Relaxed structures from a DFT study of interstitial H in amorphous In-Sn oxide (In:Sn = 5:1)

They can include metastable forms and reference structures, such as a clean host or a free molecule. Learned potentials proposed many of the starting structures, and made any amorphous part.

A periodic cell (HIn50O95Sn10, charge +1), relaxed in HSE06:
156
Lattice="12.685 0 0 0 12.685 0 0 0 12.685" pbc="T T T"
O 1.748 6.647 0.013
O 1.818 3.087 0.219
O 9.984 2.527 0.294
Sn 9.805 9.781 0.307
In 7.466 12.047 0.451
In 8.108 3.37 0.746
O 6.776 6.685 0.77
In 3.236 7.907 0.882
O 5.535 12.114 1.041
O 2.218 12.623 0.984
O 3.936 5.421 1.116
In 8.978 6.434 1.096
O 1.142 9.199 1.115
In 10.229 0.711 1.225
O 12.304 4.628 1.189
O 3.652 10.039 1.155
O 8.014 1.206 1.311
O 4.299 2.259 1.318
In 1.752 4.985 1.344
O 6.425 9.305 1.489
O 9.381 11.383 1.451
O 12.309 0.855 1.573
O 11.175 9.409 1.69
O 9.144 4.581 2.216
O 6.585 3.573 2.261
In 12.626 7.883 2.271
In 1.995 10.746 2.31
O 10.866 6.733 2.509
In 3.091 1.238 2.577
In 4.528 4.079 2.556
In 5.291 10.683 2.602
Sn 6.409 7.735 2.736
O 8.44 7.721 2.688
O 4.325 7.889 2.748
O 1.681 6.765 2.769
In 6.695 1.397 2.924
O 2.38 3.624 2.914
In 11.181 4.648 2.939
In 10.75 10.876 3.129
O 3.605 11.767 3.296
O 10.437 0.263 3.366
O 6.763 12.061 3.421
O 0.129 11.164 3.515
In 12.537 0.92 3.745
O 4.855 2.02 3.839
In 7.823 4.428 3.871
O 6.491 6.105 3.896
O 11.16 2.806 3.993
O 1.839 0.853 4.13
O 8.182 2.316 4.128
Sn 9.854 7.693 4.09
O 2.035 9.273 4.146
Sn 3.015 7.419 4.222
O 6.321 9.312 4.205
O 9.465 9.749 4.218
O 3.911 5.437 4.276
O 11.972 8.298 4.289
O 12.528 5.137 4.587
O 9.295 5.701 4.741
In 7.804 10.916 4.715
In 2.035 4.496 4.777
Sn 9.776 1.437 4.936
Sn 0.334 9.903 5.193
In 3.014 11.913 5.249
O 11.688 1.02 5.729
Sn 5.029 2.399 5.74
O 6.428 3.921 5.725
In 5.51 5.904 5.76
O 1.94 6.443 5.838
O 4.26 7.745 5.825
O 8.866 12.548 5.773
O 1.018 3.066 5.909
In 11.711 3.607 5.959
In 12.473 6.768 6
O 4.778 11.02 6.033
O 9.97 7.827 6.116
O 11.355 10.738 6.138
O 1.315 11.354 6.176
O 3.561 3.557 6.324
In 5.811 9.161 6.321
O 3.602 0.939 6.473
O 9.694 2.785 6.511
O 6.35 1.221 6.595
O 0.398 8.612 6.698
O 7.768 10.242 6.704
In 9.011 6.071 6.803
O 7.101 7.141 6.819
O 11.098 5.437 6.929
In 9.838 9.665 7.103
Sn 2.223 2.252 7.202
In 12.365 12.309 7.182
In 7.383 2.968 7.483
In 5 12.369 7.555
In 3.045 7.032 7.666
In 8.338 12.399 7.738
O 4.878 5.812 7.768
O 1.112 0.925 8.247
O 8.173 4.725 8.163
O 12.166 3.353 8.276
O 5.249 8.776 8.342
In 10.399 2.27 8.428
O 0.445 6.706 8.529
O 10.961 0.31 8.61
O 2.372 8.742 8.635
Sn 0.31 8.804 8.698
O 10.928 8.78 8.678
O 8.395 1.58 8.788
O 5.653 2.772 8.756
In 6.417 7.125 8.829
O 3.563 11.631 8.801
O 6.555 12.176 8.824
O 2.509 3.212 8.904
In 11.612 5.35 8.979
O 0.165 10.889 8.98
O 9.199 10.94 9.012
In 4.302 4.357 9.204
O 3.067 6.055 9.562
O 9.863 6.237 9.644
In 3.919 9.733 9.633
In 1.817 12.142 9.745
In 0.741 2.718 9.883
O 7.639 8.508 10.105
In 7.359 10.723 10.138
In 6.255 1.426 10.244
O 10.08 3.338 10.21
In 11.024 11.602 10.189
In 8.391 4.779 10.329
In 9.773 8.176 10.321
O 6.517 5.795 10.414
O 0.051 4.779 10.72
In 1.422 6.445 10.667
O 0.428 8.307 10.668
O 1.976 1.198 10.997
In 9.153 1.611 11.122
O 5.46 10.258 11.054
O 2.575 10.6 11.134
O 7.582 0.093 11.165
O 4.47 3.97 11.242
O 4.627 0.674 11.252
O 7.483 2.956 11.379
O 10.941 9.852 11.364
O 0.186 11.877 11.515
O 12.334 2.214 11.57
O 10.246 0.027 11.8
O 4.586 7.69 11.945
In 0.652 9.885 11.909
In 3.645 2.289 12.055
In 11.236 4.002 12.147
O 8.008 10.239 12.149
In 5.22 5.699 12.155
In 6.481 8.607 12.187
H 1.06 3.223 12.32
O 9.26 5.004 12.27
In 4.138 11.528 12.305
O 9.449 7.916 12.42
Sn 0.706 0.811 12.589

A periodic cell (HIn50O95Sn10, charge +1), relaxed in r2SCAN:
156
Lattice="12.685 0 0 0 12.685 0 0 0 12.685" pbc="T T T"
O 9.947 2.504 0.231
Sn 9.796 9.794 0.296
In 7.433 11.996 0.609
In 8.103 3.402 0.727
O 6.779 6.698 0.754
In 3.197 7.899 0.876
O 2.203 0.022 0.964
In 9.014 6.47 1.028
In 1.732 4.852 1.142
O 3.898 5.396 1.057
O 1.169 9.195 1.058
O 3.654 10.058 1.147
O 5.469 12.184 1.097
O 12.292 4.565 1.179
In 10.211 0.686 1.265
O 8.025 1.219 1.322
O 4.355 2.266 1.346
O 6.436 9.342 1.479
O 9.363 11.335 1.549
O 12.291 0.976 1.559
O 11.179 9.388 1.656
O 6.585 3.594 2.243
O 9.143 4.599 2.184
In 12.666 7.846 2.185
In 1.985 10.797 2.248
O 10.904 6.683 2.446
In 4.523 4.109 2.549
In 3.055 1.296 2.597
In 5.249 10.674 2.619
O 1.713 6.713 2.711
O 8.504 7.749 2.654
Sn 6.451 7.752 2.712
O 4.358 7.875 2.707
O 2.329 3.583 2.837
In 6.613 1.411 2.866
In 11.181 4.615 2.929
In 10.752 10.746 3.223
O 3.59 11.81 3.293
O 10.455 0.178 3.407
O 0.176 11.212 3.439
O 6.808 12.054 3.355
In 12.548 0.842 3.71
O 4.829 2.06 3.857
In 7.839 4.397 3.863
O 6.526 6.114 3.864
O 11.1 2.777 3.96
O 8.162 2.265 4.108
Sn 9.934 7.584 4.059
O 11.957 8.437 4.113
O 2.105 9.258 4.053
O 1.841 0.913 4.208
O 3.923 5.397 4.244
Sn 3.029 7.389 4.169
O 6.336 9.323 4.196
O 9.426 9.648 4.411
O 12.472 5.147 4.642
In 1.998 4.522 4.71
O 9.314 5.646 4.766
In 7.748 10.959 4.77
Sn 9.744 1.38 4.936
Sn 0.435 9.859 5.089
In 3.065 11.966 5.267
O 11.717 1.089 5.735
O 6.501 3.943 5.688
In 5.571 5.897 5.73
Sn 5.092 2.433 5.76
O 1.964 6.45 5.826
O 4.31 7.731 5.756
O 8.906 12.483 5.843
In 11.721 3.479 5.906
O 11.417 10.778 5.908
O 1.07 3.169 5.989
O 4.902 11.05 5.983
O 10.305 7.605 6.096
O 1.387 11.277 6.149
In 12.478 6.644 6.233
In 5.854 9.142 6.315
O 3.636 3.61 6.375
O 3.69 0.965 6.487
O 6.452 1.218 6.523
O 9.639 2.67 6.587
O 0.41 8.609 6.628
In 9.915 9.573 6.741
O 7.189 7.211 6.784
O 7.846 10.199 6.768
In 9.064 6.024 6.881
O 11.094 5.113 7.107
In 12.395 12.255 7.095
Sn 2.31 2.298 7.234
In 7.497 2.883 7.45
In 5.106 12.387 7.539
In 3.192 7.12 7.615
O 4.976 5.834 7.748
In 8.589 12.33 7.886
O 1.18 0.831 8.042
O 8.063 4.713 8.153
H 0.191 2 8.29
O 5.098 8.678 8.279
O 12.449 2.904 8.431
O 0.222 6.743 8.449
O 10.836 0.214 8.462
In 10.46 2.286 8.528
O 10.892 8.989 8.525
Sn 0.268 8.87 8.626
O 5.69 2.745 8.668
O 2.324 8.708 8.667
O 3.62 11.613 8.744
In 6.47 7.161 8.801
O 6.658 12.282 8.817
O 0.179 10.952 8.935
O 8.497 1.589 8.985
O 2.62 3.168 8.983
In 4.393 4.374 9.163
In 11.399 5.453 9.16
O 9.164 10.923 9.343
O 3.016 6.011 9.447
O 9.6 6.521 9.371
In 3.89 9.729 9.655
In 1.853 12.179 9.676
O 10.228 3.743 10.017
O 7.478 8.602 10.108
In 9.636 8.471 10.16
In 11.057 11.656 10.219
In 6.208 1.493 10.257
In 8.358 4.859 10.295
In 7.258 10.864 10.254
In 1.049 3.075 10.354
O 6.48 5.829 10.397
In 1.459 6.581 10.603
O 0.36 8.352 10.6
O 0.03 4.95 10.74
O 1.962 1.156 10.93
O 5.385 10.3 11.094
O 2.53 10.63 11.11
O 4.573 0.694 11.219
In 9.061 1.524 11.17
O 4.583 3.93 11.203
O 7.428 0.137 11.312
O 7.524 3.014 11.335
O 12.146 2.134 11.38
O 10.968 9.866 11.358
O 0.133 11.933 11.548
O 4.542 7.695 11.912
In 0.594 9.928 11.883
O 10.152 12.633 11.87
In 3.654 2.311 12.094
In 11.252 3.956 12.139
In 5.223 5.702 12.143
O 9.297 5.038 12.214
In 6.461 8.611 12.167
O 7.977 10.267 12.193
O 9.38 7.958 12.306
In 4.077 11.593 12.324
Sn 0.68 0.958 12.538
O 1.758 3.123 12.52
O 1.702 6.658 12.656

A periodic cell (HIn50O95Sn10, charge +1), relaxed in HSE06:
156
Lattice="12.685 0 0 0 12.685 0 0 0 12.685" pbc="T T T"
O 1.768 6.792 -0.001
O 9.927 2.523 0.248
Sn 9.697 9.819 0.27
In 7.392 12.156 0.461
In 8.114 3.4 0.805
O 6.811 6.549 0.847
In 3.371 7.887 0.83
O 3.966 5.402 1.042
O 2.151 12.658 0.984
In 9.021 6.479 1.052
O 1.069 9.271 1.091
O 3.648 10.021 1.119
O 5.466 12.128 1.065
In 10.175 0.699 1.233
O 12.348 4.573 1.217
In 1.771 4.96 1.166
O 4.249 2.282 1.344
O 7.996 1.244 1.365
O 6.438 9.243 1.446
O 9.351 11.384 1.481
O 12.244 0.869 1.561
O 11.048 9.313 1.621
O 9.146 4.596 2.204
In 12.672 7.857 2.189
O 6.571 3.556 2.303
In 2.003 10.747 2.269
O 10.918 6.673 2.442
In 3.1 1.198 2.598
In 4.5 4.09 2.552
In 5.302 10.643 2.575
Sn 6.453 7.695 2.716
O 8.497 7.699 2.704
O 4.361 7.838 2.719
O 2.321 3.643 2.83
O 1.682 6.693 2.753
In 11.197 4.609 2.93
In 6.695 1.397 3.005
In 10.748 10.745 3.127
O 3.61 11.754 3.287
O 10.43 0.165 3.389
O 0.148 11.179 3.432
O 6.785 12.041 3.405
In 12.549 0.785 3.699
O 4.84 2.024 3.862
O 11.145 2.757 3.936
In 7.833 4.411 3.883
O 6.528 6.108 3.916
Sn 9.961 7.584 4.045
O 11.955 8.44 4.094
O 2.085 9.234 4.053
O 1.845 0.879 4.161
O 8.219 2.287 4.152
Sn 3.023 7.374 4.173
O 6.319 9.316 4.163
O 3.92 5.384 4.261
O 9.474 9.655 4.351
In 1.982 4.526 4.708
O 12.461 5.157 4.658
In 7.791 10.915 4.74
O 9.338 5.621 4.755
Sn 9.79 1.351 4.94
Sn 0.413 9.854 5.083
In 3.076 11.95 5.266
O 11.744 1.031 5.7
O 6.476 3.945 5.718
Sn 5.051 2.463 5.753
In 5.558 5.899 5.761
O 1.97 6.442 5.835
O 4.306 7.725 5.754
O 8.893 12.483 5.835
In 11.71 3.496 5.864
O 1.051 3.183 6.018
O 11.425 10.749 5.953
O 4.855 11.059 6.034
O 10.301 7.577 6.071
O 1.377 11.28 6.108
In 12.489 6.635 6.25
In 5.827 9.173 6.29
O 3.606 3.61 6.404
O 3.656 0.981 6.471
O 6.4 1.274 6.537
O 9.731 2.678 6.538
O 0.412 8.602 6.614
In 9.927 9.535 6.718
O 7.872 10.072 6.664
In 9.056 5.98 6.837
O 7.189 7.12 6.818
O 11.103 5.101 7.132
In 12.399 12.232 7.1
Sn 2.284 2.292 7.247
In 7.445 2.884 7.506
In 5.105 12.455 7.547
In 3.178 7.115 7.627
O 4.936 5.831 7.782
In 8.648 12.34 7.877
O 1.182 0.807 8.049
O 8.174 4.659 8.175
O 5.089 8.669 8.246
H 0.203 1.955 8.37
O 0.222 6.751 8.427
O 10.852 0.215 8.461
In 10.468 2.304 8.471
O 12.475 2.852 8.539
O 10.901 8.975 8.502
Sn 0.273 8.861 8.611
O 6.733 12.061 8.604
O 5.673 2.772 8.712
O 2.333 8.718 8.654
In 6.448 7.168 8.803
O 3.63 11.685 8.766
O 8.52 1.6 8.91
O 0.189 10.937 8.944
O 2.612 3.102 9.016
In 4.324 4.361 9.169
In 11.396 5.484 9.159
O 9.167 10.903 9.328
O 9.635 6.54 9.438
O 2.969 5.983 9.468
In 3.903 9.778 9.584
In 1.851 12.196 9.673
O 7.465 8.646 10.047
O 10.209 3.632 10.074
In 9.588 8.525 10.102
In 7.211 10.915 10.201
In 11.008 11.609 10.202
In 8.442 4.921 10.329
In 1.018 3.104 10.394
O 6.573 5.874 10.42
In 6.077 1.866 10.533
O 0.364 8.33 10.579
O 12.639 4.996 10.739
In 1.445 6.546 10.661
O 1.886 1.134 11.025
O 5.361 10.302 11.046
In 9.087 1.645 11.081
O 2.523 10.646 11.084
O 7.366 0.324 11.199
O 4.805 3.78 11.181
O 4.523 0.75 11.298
O 10.865 9.797 11.344
O 7.583 3.145 11.427
O 12.231 2.183 11.577
O 0.048 11.816 11.551
O 10.133 0.039 11.778
O 4.714 7.636 11.914
In 0.645 9.863 11.868
In 3.537 2.354 12.119
In 6.615 8.567 12.133
O 7.92 10.415 12.138
O 1.95 3.621 12.222
In 11.274 3.981 12.208
O 9.44 5.128 12.222
In 5.338 5.633 12.162
O 9.007 8.05 12.336
In 4.089 11.566 12.286
Sn 0.585 0.76 12.549

A periodic cell (HIn50O95Sn10, charge -1), relaxed in r2SCAN:
156
Lattice="12.685 0 0 0 12.685 0 0 0 12.685" pbc="T T T"
O 1.693 6.557 0.032
O 9.983 2.539 0.246
Sn 9.825 9.8 0.289
In 7.494 12.041 0.382
O 1.89 2.651 0.528
In 8.107 3.39 0.697
O 6.774 6.651 0.773
In 3.177 7.869 0.914
O 2.237 12.573 0.933
O 3.896 5.354 1.105
In 8.999 6.414 1.089
O 1.18 9.198 1.109
O 5.585 12.14 1.062
In 10.222 0.715 1.215
O 8.004 1.22 1.25
O 12.313 4.554 1.164
In 1.751 4.782 1.215
O 3.694 10.015 1.155
O 4.548 2.18 1.356
O 6.496 9.313 1.48
O 9.372 11.374 1.472
O 12.295 0.854 1.569
O 11.183 9.387 1.695
O 6.615 3.643 2.208
O 9.176 4.567 2.192
In 12.653 7.861 2.248
In 2.027 10.802 2.283
In 2.904 1.486 2.413
O 10.884 6.712 2.499
In 4.6 4.158 2.629
In 5.32 10.672 2.615
In 6.461 1.384 2.691
O 1.74 6.79 2.738
Sn 6.43 7.731 2.728
O 8.46 7.69 2.698
O 4.355 7.889 2.746
O 2.419 3.643 2.931
In 11.204 4.636 2.925
In 10.73 10.848 3.143
O 3.643 11.758 3.271
O 10.411 0.25 3.372
O 6.742 12.1 3.441
O 0.115 11.184 3.502
In 12.506 0.885 3.749
O 4.781 2.131 3.822
In 7.846 4.389 3.873
O 6.474 6.063 3.852
O 1.83 0.849 4.035
O 8.094 2.266 4.041
O 11.117 2.811 3.984
Sn 9.861 7.665 4.117
O 2.06 9.307 4.141
Sn 3.028 7.451 4.228
O 6.353 9.304 4.205
O 3.916 5.47 4.296
O 11.991 8.302 4.269
O 9.447 9.725 4.254
O 12.539 5.14 4.57
In 7.799 10.961 4.74
In 2.035 4.527 4.786
O 9.278 5.695 4.795
Sn 9.7 1.457 4.895
Sn 0.355 9.922 5.175
In 3.042 11.955 5.193
O 11.651 1.067 5.747
Sn 5.017 2.417 5.721
O 6.422 3.927 5.677
O 1.028 3.02 5.84
In 5.551 5.92 5.766
O 1.92 6.456 5.837
O 4.271 7.762 5.841
O 8.876 12.554 5.795
In 11.722 3.581 5.956
In 12.435 6.787 6.011
O 4.814 11.024 5.995
O 10.087 7.788 6.147
O 11.361 10.751 6.12
O 1.332 11.402 6.141
O 3.556 3.602 6.319
In 5.849 9.164 6.33
O 3.605 0.956 6.452
O 6.354 1.197 6.527
O 9.614 2.791 6.505
O 0.421 8.633 6.685
O 7.823 10.227 6.725
O 7.116 7.187 6.786
O 11.135 5.392 6.938
In 9.035 6.067 6.933
In 9.885 9.629 7.141
Sn 2.225 2.278 7.198
In 12.376 12.328 7.171
In 7.396 2.877 7.407
In 5.042 12.373 7.522
In 3.012 6.99 7.668
O 4.887 5.846 7.766
In 8.482 12.379 7.798
O 7.923 4.685 8.107
O 1.104 0.944 8.226
O 12.194 3.365 8.254
In 10.438 2.285 8.409
O 5.394 8.893 8.393
O 0.486 6.721 8.533
O 2.455 8.809 8.502
O 10.861 0.269 8.553
O 5.605 2.705 8.704
O 11.016 8.789 8.719
Sn 0.391 8.851 8.69
O 8.421 1.586 8.817
In 6.46 7.139 8.826
O 3.597 11.671 8.788
O 6.616 12.144 8.782
O 2.522 3.298 8.861
In 11.568 5.415 9.036
O 0.194 10.942 8.952
O 9.253 10.862 9.047
O 9.581 6.26 9.145
In 4.36 4.375 9.217
O 3.111 6.093 9.605
In 3.937 9.757 9.635
In 1.851 12.206 9.757
In 0.792 2.782 9.912
O 10.073 3.428 10.145
O 7.695 8.414 10.15
In 7.361 10.612 10.067
In 6.251 1.38 10.196
In 8.309 4.747 10.237
In 11.069 11.594 10.207
O 6.412 5.736 10.377
In 9.964 7.952 10.383
O 0.708 8.437 10.641
O 0.127 4.724 10.685
In 1.407 6.458 10.668
O 2.026 1.291 10.931
H 11.348 6.754 10.862
O 7.6 0.091 11.107
In 9.168 1.609 11.081
O 5.488 10.244 11.076
O 2.607 10.65 11.124
O 4.648 0.637 11.26
O 7.47 2.955 11.328
O 4.41 3.957 11.264
O 12.207 2.133 11.434
O 11.082 9.843 11.427
O 0.229 11.992 11.481
O 10.196 12.66 11.811
In 0.664 9.991 11.937
O 4.573 7.687 11.991
In 3.689 2.249 12.115
In 11.276 3.985 12.087
O 8.048 10.261 12.09
O 9.248 5.042 12.178
In 5.195 5.689 12.164
In 6.531 8.572 12.182
In 4.144 11.528 12.346
O 9.337 7.953 12.454
Sn 0.752 0.992 12.588

A periodic cell (HIn50O95Sn10, charge -1), relaxed in HSE06:
156
Lattice="12.685 0 0 0 12.685 0 0 0 12.685" pbc="T T T"
O 1.767 6.556 0
O 9.983 2.541 0.256
Sn 9.802 9.81 0.28
In 7.486 12.087 0.381
O 1.885 2.651 0.531
In 8.122 3.393 0.72
O 6.785 6.609 0.802
In 3.213 7.875 0.879
O 2.23 12.57 0.941
O 5.58 12.075 1.03
O 3.921 5.316 1.097
In 9.008 6.422 1.096
O 1.141 9.213 1.107
O 3.675 9.991 1.117
In 10.241 0.715 1.191
O 12.333 4.57 1.163
In 1.767 4.816 1.234
O 8.009 1.227 1.283
O 4.518 2.215 1.351
O 9.386 11.393 1.441
O 6.482 9.266 1.476
O 12.302 0.84 1.553
O 11.141 9.367 1.687
O 6.642 3.622 2.247
O 9.189 4.575 2.203
In 12.648 7.882 2.275
In 2.032 10.781 2.268
In 2.878 1.516 2.367
O 10.887 6.713 2.514
In 4.608 4.119 2.612
In 5.332 10.651 2.588
O 1.715 6.764 2.728
Sn 6.424 7.7 2.725
O 8.448 7.656 2.725
O 4.346 7.854 2.731
In 6.583 1.403 2.822
O 2.419 3.647 2.935
In 11.224 4.634 2.916
In 10.729 10.852 3.109
O 10.416 0.251 3.347
O 3.639 11.631 3.299
O 6.754 12.08 3.436
O 0.103 11.148 3.497
In 12.525 0.848 3.725
O 4.826 2.11 3.823
In 7.866 4.412 3.885
O 6.479 6.062 3.881
O 1.851 0.821 3.982
O 11.151 2.809 3.981
O 8.149 2.291 4.094
Sn 9.852 7.666 4.126
O 2.008 9.235 4.129
Sn 3.022 7.419 4.206
O 6.347 9.294 4.197
O 9.452 9.732 4.211
O 3.918 5.449 4.292
O 11.968 8.284 4.291
O 12.556 5.138 4.562
In 7.813 10.936 4.725
In 2.041 4.514 4.791
O 9.281 5.7 4.814
Sn 9.761 1.442 4.903
Sn 0.343 9.905 5.178
In 3.043 11.949 5.19
O 11.686 0.993 5.693
Sn 4.997 2.422 5.716
O 6.406 3.917 5.705
In 5.549 5.914 5.775
O 1.936 6.447 5.842
O 4.274 7.748 5.813
O 8.863 12.566 5.78
O 1.017 3.026 5.852
In 11.722 3.608 5.943
In 12.471 6.784 5.984
O 4.795 11.023 6.028
O 10.01 7.819 6.147
O 11.364 10.725 6.145
O 1.328 11.388 6.109
O 3.537 3.581 6.321
In 5.833 9.166 6.314
O 3.588 0.956 6.438
O 9.716 2.779 6.488
O 6.317 1.218 6.553
O 0.403 8.622 6.692
O 7.81 10.226 6.703
O 7.109 7.157 6.821
O 11.162 5.429 6.915
In 9.044 6.078 6.941
Sn 2.205 2.262 7.194
In 9.873 9.638 7.161
In 12.378 12.307 7.167
In 7.35 2.888 7.444
In 5.025 12.385 7.528
In 3.055 7.031 7.656
O 4.883 5.831 7.772
In 8.429 12.387 7.768
O 8.015 4.645 8.112
O 1.106 0.926 8.204
O 12.182 3.376 8.267
In 10.434 2.28 8.408
O 5.319 8.835 8.352
O 2.434 8.809 8.508
O 10.91 0.288 8.564
O 0.445 6.748 8.578
O 5.603 2.729 8.746
O 10.996 8.82 8.74
Sn 0.37 8.854 8.695
O 8.42 1.582 8.775
In 6.451 7.155 8.842
O 3.582 11.698 8.79
O 6.597 12.142 8.782
O 2.501 3.271 8.854
In 11.577 5.408 9.007
O 0.194 10.94 8.956
O 9.234 10.911 9.024
In 4.303 4.375 9.205
O 9.623 6.248 9.166
O 3.062 6.083 9.562
In 3.926 9.786 9.598
In 1.835 12.218 9.758
In 0.773 2.804 9.919
O 7.694 8.451 10.133
In 7.368 10.645 10.081
In 6.231 1.416 10.233
O 10.062 3.393 10.156
In 11.062 11.607 10.197
In 8.34 4.755 10.251
O 6.475 5.772 10.396
In 9.98 7.948 10.404
O 0.704 8.463 10.644
O 0.093 4.753 10.68
In 1.389 6.482 10.655
O 2.013 1.302 10.922
H 11.328 6.828 10.991
O 5.479 10.232 11.034
O 7.587 0.134 11.111
In 9.161 1.632 11.082
O 2.607 10.667 11.108
O 4.418 3.971 11.243
O 4.64 0.664 11.284
O 7.477 2.977 11.358
O 11.055 9.873 11.433
O 12.231 2.163 11.46
O 0.228 11.998 11.482
O 10.195 0.009 11.782
In 0.666 10.007 11.932
O 4.633 7.666 11.995
In 3.68 2.28 12.116
In 11.28 3.99 12.104
O 8.026 10.306 12.097
O 9.28 5.047 12.194
In 5.227 5.676 12.169
In 6.57 8.566 12.172
In 4.154 11.509 12.316
O 9.227 7.989 12.462
Sn 0.763 0.991 12.583

A periodic cell (HIn50O95Sn10, charge -1), relaxed in r2SCAN:
156
Lattice="12.685 0 0 0 12.685 0 0 0 12.685" pbc="T T T"
O 10.01 2.526 0.282
H 12.07 7.201 0.259
Sn 9.783 9.778 0.328
In 7.492 12.053 0.411
O 1.911 2.644 0.538
In 8.131 3.382 0.742
O 6.796 6.651 0.788
In 3.194 7.925 0.88
O 2.255 12.571 0.923
O 3.961 5.274 1.117
In 9.039 6.429 1.117
O 1.194 9.259 1.081
O 3.716 10.032 1.145
O 5.576 12.147 1.051
In 10.229 0.697 1.23
O 12.374 4.496 1.226
In 1.802 4.817 1.241
O 8.008 1.226 1.273
O 4.56 2.14 1.388
O 6.492 9.323 1.468
O 9.336 11.382 1.484
O 12.307 0.832 1.576
O 11.106 9.398 1.745
In 12.561 7.716 1.904
O 6.617 3.622 2.23
O 9.169 4.54 2.219
In 2.019 10.801 2.274
In 2.89 1.487 2.425
O 10.8 6.645 2.575
In 5.305 10.673 2.599
In 6.429 1.386 2.683
In 4.614 4.133 2.672
O 1.734 6.792 2.655
Sn 6.433 7.73 2.706
O 8.462 7.76 2.68
O 4.357 7.87 2.716
In 11.204 4.605 2.942
O 2.43 3.634 2.955
In 10.713 10.849 3.184
O 3.633 11.77 3.266
O 10.405 0.247 3.387
O 6.711 12.109 3.439
O 0.111 11.196 3.495
In 12.502 0.859 3.761
O 6.485 6.065 3.842
O 4.795 2.161 3.87
In 7.843 4.369 3.879
O 11.098 2.793 4.003
O 1.825 0.854 4.056
O 8.073 2.248 4.073
Sn 9.881 7.691 4.091
O 2.103 9.322 4.142
Sn 2.997 7.436 4.171
O 12.007 8.275 4.202
O 6.333 9.309 4.194
O 3.92 5.461 4.305
O 9.428 9.744 4.327
O 12.549 5.1 4.589
In 7.751 10.973 4.741
In 2.051 4.513 4.814
O 9.249 5.697 4.774
Sn 9.685 1.45 4.912
Sn 0.359 9.883 5.122
In 3.033 11.94 5.191
O 6.463 3.955 5.736
In 5.554 5.938 5.736
O 11.644 1.071 5.764
Sn 5.055 2.428 5.769
O 1.926 6.473 5.817
O 4.266 7.764 5.793
O 8.879 12.531 5.807
O 1.039 3.013 5.862
In 12.432 6.785 5.944
In 11.726 3.555 5.96
O 4.816 11.029 6.004
O 10.088 7.788 6.129
O 11.366 10.752 6.072
O 1.325 11.365 6.128
In 5.831 9.162 6.319
O 3.573 3.592 6.369
O 3.616 0.948 6.456
O 9.603 2.791 6.531
O 6.384 1.23 6.598
O 0.397 8.621 6.666
O 7.769 10.24 6.734
In 9.028 6.079 6.831
O 7.129 7.206 6.784
O 11.104 5.391 6.922
In 9.845 9.669 7.039
Sn 2.226 2.25 7.209
In 12.375 12.301 7.157
In 7.435 2.985 7.469
In 5.028 12.378 7.532
In 3.103 7.094 7.62
O 4.936 5.824 7.745
In 8.45 12.422 7.806
O 1.099 0.915 8.22
O 8.092 4.799 8.189
O 12.211 3.342 8.258
O 5.209 8.745 8.331
In 10.439 2.277 8.43
O 10.852 0.265 8.534
O 0.435 6.72 8.539
O 2.379 8.8 8.572
O 5.656 2.792 8.722
Sn 0.321 8.833 8.667
O 10.938 8.811 8.651
O 8.409 1.621 8.844
In 6.435 7.109 8.816
O 3.58 11.658 8.791
O 6.591 12.199 8.801
O 2.503 3.274 8.878
In 11.607 5.343 8.978
O 0.153 10.926 8.952
O 9.217 10.896 9.063
In 4.311 4.38 9.184
O 3.108 6.111 9.512
O 9.846 6.286 9.584
In 3.916 9.749 9.643
In 1.825 12.186 9.757
In 0.793 2.793 9.948
O 7.627 8.504 10.061
In 7.336 10.725 10.113
In 6.261 1.45 10.218
O 10.099 3.406 10.173
In 11.047 11.621 10.206
In 8.402 4.816 10.346
In 9.777 8.225 10.305
O 6.506 5.799 10.441
In 1.436 6.485 10.618
O 0.495 8.374 10.638
O 0.081 4.793 10.711
O 2.021 1.271 10.933
O 7.587 0.124 11.134
In 9.176 1.636 11.115
O 5.464 10.266 11.059
O 2.579 10.622 11.123
O 4.421 3.967 11.232
O 4.652 0.672 11.251
O 7.494 2.997 11.37
O 10.973 9.849 11.399
O 12.228 2.148 11.462
O 0.207 11.973 11.483
O 10.19 12.673 11.817
In 0.628 9.956 11.911
O 4.61 7.69 11.967
In 3.703 2.274 12.138
O 8.026 10.268 12.095
In 11.313 3.984 12.155
In 5.211 5.684 12.177
In 6.535 8.578 12.174
O 9.335 5.026 12.266
In 4.124 11.554 12.336
O 9.276 7.95 12.39
Sn 0.768 0.977 12.598
O 1.927 6.499 12.608
